Simulation summary

Crystal & Symmetry & Case & Functional & Lattice constant a [Å] & Lattice constant b [Å] & Lattice constant c [Å] & Mean distance from the doped site to its 6 nearest neighbours [Å] & Change in volume per atom [%] \\
\hline
As1 In4 Sb3 & P$\bar{1}$ & S on the As site (S$_{As}$), on 1 of 4 sublattice sites & DFT-r2SCAN & 4.205 & 7.294 & 7.415 & 2.867 & -0.085 \\